First-principles data

We ran LDA on Ga3PAsSb [P3m1] and found that its mean density of states in a window of roughly ±0.4 eV centred on EF is 0.053 states/eV per atom.
We ran r2SCAN on a neutral Ta-site vacancy in Ta2NbIr [Fm-3m] (supercell of 32 atoms) and found that its mean density of states in a window of roughly ±0.4 eV centred on EF is 0.632 states/eV per atom.
When RuTaO4 [Cmmm] is calculated with r2SCAN, the mean density of states in a window of roughly ±0.4 eV centred on EF is 0.540 states/eV per atom.
When a neutral Ti vacancy (site 1 of 2) in HfWTi2O8 [Cmm2] (24-atom cell) is calculated with r2SCAN, the mean density of states in a window of roughly ±0.4 eV centred on EF is 0.000 states/eV per atom.